Computed values

Calculations on the reaction Hf(NMe2)4 → C8H23HfN4* + H* (by C-H scission; Hf(NMe2)4 = tetrakis(dimethylamido)hafnium) at a full inhibitor layer of methanesulfonic acid (bound by MeSO3H → CH3SO3* + ½ H2; 5.4 per nm²) on bare Cu(111) (1.48 nm² cell, gas at 10 Pa) with transition-state theory on optB88-vdW//r²SCAN+rVV10 (remark: not checked against measurements; an inhibitor lifts off the surface, over an unknown barrier; an unconfirmed saddle; includes a rearrangement of the surface; the inhibitors move aside, over an unknown barrier; the reference layer relaxed to a lower form; with estimated vibrations) yield an Arrhenius parameter E_a for the rate constant from the adsorbed state at 250 °C of 0.88 eV, a log10 of the forward rate constant from the adsorbed state (s⁻¹) at 250 °C of 1.5, a base-10 logarithm of the reverse rate coefficient in s⁻¹ at 250 °C of -3.5 and a log10 of the reaction probability per surface collision at 250 °C of -10.8.
Calculations on the reaction N-H* + WF6 → N-WF5* + HF at a full inhibitor layer of acetic acid (bound by AcOH + NH2* → C2H3O2* + NH3; 4.3 per nm²), less one molecule per cell, on a-Si3N4 slab terminated by NH2 (4.3 nm⁻²) and NH (4.3 nm⁻²) (supercell area 1.16 nm², p_gas = 10 Pa) with transition-state theory on r²SCAN+rVV10 (remark: not checked against measurements; its edge-sharing tetrahedra may be unusually reactive; one patch of a glass that a learned potential made; the slab has a lower form; with estimated vibrations) yield an Arrhenius parameter E_a for the rate constant from the adsorbed state at 400 °C of 1.24 eV, a log10 of the prefactor of the reaction from the adsorbed state in s⁻¹ at 400 °C of 13.3, a log10 of the forward rate constant from the adsorbed state (s⁻¹) at 400 °C of 3.9, a base-10 logarithm of the reverse rate coefficient in s⁻¹ at 400 °C of 2.6, a k_B T² d ln k_des/dT for the gaseous product at 400 °C of 0.61 eV and a log10 A (s⁻¹) for desorption of the gaseous product at 400 °C of 15.3.
Calculations on the reaction HfI4 → HfI3* + I* at a full inhibitor layer of acetic acid (bound by AcOH → C2H3O2* + ½ H2; 7.4 per nm²), less one molecule per cell, on bare W(110) (1.48 nm² cell, gas at 10 Pa) with transition-state theory on rev-vdW-DF2//r²SCAN+rVV10 (remark: not checked against measurements; the inhibitors move aside, over an unknown barrier; with estimated vibrations) yield an Arrhenius parameter E_a for the rate constant from the adsorbed state at 250 °C of 1.67 eV, a log10 of the forward rate constant from the adsorbed state (s⁻¹) at 250 °C of -4.0, a base-10 logarithm of the reverse rate coefficient in s⁻¹ at 250 °C of 11.7 and a log10 of the forward turnover frequency in s⁻¹ at 250 °C, neglecting the reverse reaction of -14.4.
With transition-state theory on HSE06-D3(BJ)//r²SCAN+rVV10, we obtain for the reaction O-H* + HfCl4 → O-HfCl3* + HCl at a full inhibitor layer of butylphosphonic acid (bound by BuPO3H2 + OH* → PC4H10O3* + H2O; 3.3 per nm²), less one molecule per cell, on amorphous HfO2 surface with an OH density of 6.7 nm⁻² (supercell area 1.19 nm², p_gas = 10 Pa) (remark: not checked against measurements; an unconfirmed saddle; one patch of a glass that a learned potential made; with estimated vibrations) an Arrhenius parameter E_a for the rate constant from the adsorbed state at 250 °C of 0.18 eV, a log10 of the forward rate constant from the adsorbed state (s⁻¹) at 250 °C of 11.4 and a log10 of the reaction probability per surface collision at 250 °C of 0.0.
With transition-state theory on HSE06-D3(BJ)//r²SCAN+rVV10, we obtain for the reaction O-H* + MoCl5 → O-MoCl4* + HCl at a full inhibitor layer of acetylacetone (enol) (bound by Hacac + OH* → C5H7O2* + H2O; 3.0 per nm²), less one molecule per cell, on hydroxylated monoclinic ZrO2 (-111) surface with a bridging OH density of 4.5 nm⁻² (supercell area 1.33 nm², p_gas = 10 Pa) (remark: not checked against measurements; from a constrained structure, not a true saddle; the reference layer relaxed to a lower form; the top may be a constrained point on the way into the layer; with estimated vibrations) an Arrhenius parameter E_a for the rate constant from the adsorbed state at 400 °C of 0.29 eV, a log10 of the forward rate constant from the adsorbed state (s⁻¹) at 400 °C of 9.1, a base-10 logarithm of the reverse rate coefficient in s⁻¹ at 400 °C of 3.5 and a log10 of the reaction probability per surface collision at 400 °C of -2.2.
With transition-state theory on optB88-vdW//r²SCAN+rVV10, we obtain for the reaction O-H* + MoOCl4 → O-MoOCl3* + HCl on methylated amorphous SiO2 (a model of SiOCH), with 2.8 Si-CH3 and 1.4 OH per nm² (1.45 nm² cell, gas at 10 Pa) (remark: r2SCAN+rVV10 missed its lab check on sticking probabilities; one patch of a glass that a learned potential made; the slab may have a lower form) an Arrhenius parameter E_a for the rate constant from the adsorbed state at 250 °C of 0.55 eV, a log10 of the forward rate constant from the adsorbed state (s⁻¹) at 250 °C of 7.3, a base-10 logarithm of the reverse rate coefficient in s⁻¹ at 250 °C of 8.8 and a log10 of the reaction probability per surface collision at 250 °C of -2.8.
Calculations on the reaction Ru(tmm)(CO)3 → Ru(tmm)(CO)2* + CO* (Ru(tmm)(CO)3 = tricarbonyl(trimethylenemethane)ruthenium) at a full inhibitor layer of 1-hexyne (bound by BuCCH → C6H9* + ½ H2; 6.3 per nm²) on pristine Ru(0001) (supercell area 1.57 nm², p_gas = 10 Pa) with transition-state theory on r²SCAN+rVV10 (remark: not checked against measurements; from a constrained structure, not a true saddle; with estimated vibrations) yield an Arrhenius parameter E_a for the rate constant from the adsorbed state at 250 °C of 7.92 eV, a log10 of the prefactor of the reaction from the adsorbed state in s⁻¹ at 250 °C of 12.5, a log10 of the forward rate constant from the adsorbed state (s⁻¹) at 250 °C of -63.9 and a log10 of the reaction probability per surface collision at 250 °C of -78.9.
Calculations on the reaction [C3H7O]* + Mo(CO)6 → [C3H7O]Mo(CO)5* + CO at a full inhibitor layer of isopropanol (bound by iPrOH + OH* → C3H7O* + H2O; 3.6 per nm²), less one molecule per cell, on amorphous Al2O3 surface with an OH density of 7.2 nm⁻² (supercell area 1.11 nm², p_gas = 10 Pa) with transition-state theory on rev-vdW-DF2//r²SCAN+rVV10 (remark: not checked against measurements; one patch of a glass that a learned potential made; the slab has a lower form; with estimated vibrations) yield an Arrhenius parameter E_a for the rate constant from the adsorbed state at 250 °C of 1.38 eV, a log10 of the forward rate constant from the adsorbed state (s⁻¹) at 250 °C of -0.9, a base-10 logarithm of the reverse rate coefficient in s⁻¹ at 250 °C of 9.0 and a log10 of the reaction probability per surface collision at 250 °C of -13.7.
With transition-state theory on HSE06-D3(BJ)//r²SCAN+rVV10, we obtain for the reaction O-H* + RuO4 → O-RuO3(OH)* on amorphous TiO2 surface with an OH density of 4.1 nm⁻² (supercell area 1.46 nm², p_gas = 10 Pa) (remark: r2SCAN+rVV10 missed its lab check on sticking probabilities; one patch of a glass that a learned potential made) an Arrhenius parameter E_a for the rate constant from the adsorbed state at 250 °C of 1.40 eV, a log10 of the forward rate constant from the adsorbed state (s⁻¹) at 250 °C of -2.0 and a log10 of the forward turnover frequency in s⁻¹ at 250 °C, neglecting the reverse reaction of -9.2.
Calculations on the reaction [CH3O]* + Ru(PhEt)(Et-chd) → [CH3O]Ru(PhEt)* + Et-chd (Ru(PhEt)(Et-chd) = (1-ethyl-1,4-cyclohexadiene)(ethylbenzene)ruthenium) at a full inhibitor layer of trimethoxy(propyl)silane (bound by Si(nPr)(OMe)3 → SiC5H13O2* + CH3O*; 1.7 per nm²) on bare TiN(100) surface (supercell area 1.78 nm², p_gas = 10 Pa) with transition-state theory on rev-vdW-DF2//r²SCAN+rVV10 (remark: not checked against measurements; a spectator ligand has slipped on or left its metal; from a constrained structure, not a true saddle; its electronic state is in doubt; with estimated vibrations) yield an Arrhenius parameter E_a for the rate constant from the adsorbed state at 250 °C of 2.53 eV and a log10 of the forward rate constant from the adsorbed state (s⁻¹) at 250 °C of -10.4.
Calculations on the reaction Ge-H* + SiH4 → Ge-SiH3* + H2 on Si0.5Ge0.5(100)-(2×1), with one H on each dimer atom (1.22 nm² cell, gas at 10 Pa) with transition-state theory on HSE06-D3(BJ)//r²SCAN+rVV10 (remark: r2SCAN+rVV10 missed its lab check on sticking probabilities; one random arrangement of the alloy) yield an Arrhenius parameter E_a for the rate constant from the adsorbed state at 250 °C of 2.00 eV, a log10 of the forward rate constant from the adsorbed state (s⁻¹) at 250 °C of -7.4, a base-10 logarithm of the reverse rate coefficient in s⁻¹ at 250 °C of -11.1 and a log10 of the reaction probability per surface collision at 250 °C of -19.2.
Calculations on the reaction MoO2Cl2 → MoO2Cl* + Cl* at a full inhibitor layer of bis(dimethylamino)dimethylsilane (bound by SiMe2(NMe2)2 → SiC6H17N2* + ½ H2; 2.0 per nm²) on pristine Mo(110) (supercell area 1.54 nm², p_gas = 10 Pa) with transition-state theory on optB88-vdW//r²SCAN+rVV10 (remark: not checked against measurements; from a constrained structure, not a true saddle; the adsorbed precursor is ionized, so this holds only at about one per cell; the inhibitors move aside, over an unknown barrier; the top may be a constrained point on the way into the layer; with estimated vibrations) yield an Arrhenius parameter E_a for the rate constant from the adsorbed state at 400 °C of 0.14 eV and a log10 of the forward rate constant from the adsorbed state (s⁻¹) at 400 °C of 10.8.
Calculations on the reaction N-H* + HfCp2Me2 → N-Hf(C5H5)2Me* + CH4 (HfCp2Me2 = bis(cyclopentadienyl)dimethylhafnium) on AlN(0001) with 3/4 ML NH2 and 1/4 ML NH3 on the top-layer Al atoms (supercell area 1.00 nm², p_gas = 10 Pa) with transition-state theory on HSE06-D3(BJ)//r²SCAN+rVV10 (remark: r2SCAN+rVV10 missed its lab check on sticking probabilities; a higher saddle may lie on the way; an approximate top, which may be no true saddle; the polar slab has an unscreened field; the saddle may be that of another motion; with estimated vibrations) yield an Arrhenius parameter E_a for the rate constant from the adsorbed state at 250 °C of 2.33 eV, a log10 of the forward rate constant from the adsorbed state (s⁻¹) at 250 °C of -10.5, a base-10 logarithm of the reverse rate coefficient in s⁻¹ at 250 °C of -8.0 and a log10 of the reaction probability per surface collision at 250 °C of -21.6.